DFT results

When the Mn-C pair (Mn on Cu's site and interstitial C) in Cu [Fm-3m] (108-site supercell) is calculated with r²SCAN (remark: not checked against measurements; only an order of magnitude, with no vibrational entropy), the log10 of the equilibrium association constant K = [XY]/([X][Y]) in dilute solution at 100 °C (pair and free-solute concentrations per host atom) is 6.0 and the log10 of the equilibrium association constant K = [XY]/([X][Y]) in dilute solution at 400 °C (pair and free-solute concentrations per host atom) is 3.7.